Simulation summary

According to DFT (r2SCAN), TcMn2C [Pnma, No. 62] has a density of 8.18 g/cc, an energy above the convex hull of competing phases of 86 meV atom⁻¹, a cohesive energy of the solid of 5.08 eV per atom and a density of states at the Fermi energy of 0.44 per eV per atom.
At the DFT (r2SCAN) level, La2MgTiO6 [P21/c] shows a heat of formation of -3.57 eV per atom.
At the DFT (r2SCAN) level, VB4 [Pnnm] shows a mean atomic volume of 7.8 Å³ per atom.
According to r2SCAN+rVV10, Cs2PbO2F2 [I4/mmm] has a theoretical energy gap of 0.00 eV.